## TiMoSSe3 in P3m1, no. 156
GFN1-xTB (tight binding) results
remark: doubtful: it relaxed to a cell whose proportions differ from the given one's by over 8%; without LO-TO splitting
highest-frequency Γ mode without LO–TO splitting: 316 cm-1

## Zn3Al in C2/m, no. 12, +2% biaxial strain in the (010) plane
r²SCAN results
remark: without LO-TO splitting
highest-frequency Γ mode without LO–TO splitting: 267 cm-1

## CsPbIrH6 in P3m1, no. 156
DFT-LDA results
compression modulus: 25 GPa

## K2AgOI in P4/mmm, no. 123
SevenNet-l3i5 (machine-learned potential) results
Voigt–Reuss–Hill shear modulus: 12.36 GPa
modulus of elasticity (Hill average): 31.30 GPa
C11: 29.90 GPa
C12: 8.08 GPa
C13: 14.47 GPa
C33: 98.81 GPa

## BaNbO3 in Cmmm, no. 65, on the lattice of SrNbO3
HISS results
calculated E_gap: 0.00 eV

## Fe4Al3Ge in Im-3m, no. 229
GGA-PBEsol results
compression modulus: 202 GPa

## BaCrNiAs2 in I-4m2, no. 119, at 16 GPa
GGA-PBEsol results
magnetization M: 0.33 μ_B/atom

## Cu5In in C2/m, no. 12, +1.5% biaxial strain in the (001) plane
DFT-LDA results
V/N: 12.6 A^3/atom

## KSmTe2 in R-3m, no. 166
SevenNet-l3i5 (machine-learned potential) results
V/N: 37.5 A^3/atom

## cesium dibromoiodide in R-3m, no. 166
AM05 results
ΘD (elastic): 106.5 K

## ZrAs2O6F2 in P-3m1, at 4 GPa
HSE06+D3 results
remark: without LO-TO splitting
highest-frequency Γ mode without LO–TO splitting: 1058 cm-1

## LiCuC2 in P4/mmm, no. 123
rev-vdW-DF2 results
near-Fermi-level density of states (DOS, window half-width ≈ 0.2 eV): 0.049 states/eV per atom

## AuSbO4 in C2/c, no. 15
GGA-PBEsol results
remark: without LO-TO splitting
highest-frequency Γ mode without LO–TO splitting: 689 cm-1

## Pb3ZnSeTe3 in Amm2, no. 38
GGA-PBEsol results
V/N: 31.3 A^3/atom

## Na3BiS4 in I-42m, no. 121
GGA-PBEsol results
C33: 21.78 GPa
C44: 7.62 GPa
ν (Hill average): 0.401
isotropic aggregate VP: 3.135 km s⁻¹
polycrystalline transverse sound velocity: 1.274 km s⁻¹
ΘD (elastic): 139.1 K

## YRh2B2 in Fddd, no. 70
AM05 results
calculated E_gap: 0.00 eV

## Na3Ag2AuF6 in C2/m, no. 12
GGA-PBEsol results
polycrystalline transverse sound velocity: 1.395 km s⁻¹
ΘD (elastic): 190.2 K

## InHBrI in R3m, no. 160, on the lattice of YHBrI
DFT-LDA results
min. optical phonon freq. at Γ (imag. as negative): -55.52 cm-1

## CaWS4 in I41/a, no. 88
DSH results
calculated E_gap: 2.01 eV

## TiRuFeGe in F-43m, no. 216, -1.5% uniaxial strain along [001]
PET-OMat-S (machine-learned potential) results
min. optical phonon freq. at Γ (imag. as negative): 216.8 cm-1

## TaTiN in P4/nmm, no. 129
r²SCAN results
min. optical phonon freq. at Γ (imag. as negative): 106.3 cm-1

## Ti3Te5Se in R3, no. 146
HSE06+D3(BJ) results
heat of formation: -0.90 eV per atom

## ordered Sc0.25In0.75N in P-43m, no. 215
HSE results
ΔE_mix vs. F-43m InN and F-43m ScN: 1.906 meV/atom

## SnAs3 in Pmm2, no. 25
HSE results
calculated E_gap: 0.00 eV